Simulation summary

AlSnS₂ (100) [#140], film 3.9 angstroms in thickness; r²SCAN+SOC (remark: doubtful); N(E) within ~0.2 eV of EF 0.387 states/eV per atom
U₂PN₂ (101̄1) [#164], film 8.7 angstroms in thickness; DFT-LDA (remark: doubtful: the average over energy may be far from the value at the Fermi level itself, and can even change the other way); N(E) within ~0.2 eV of EF 1.888 states/eV per atom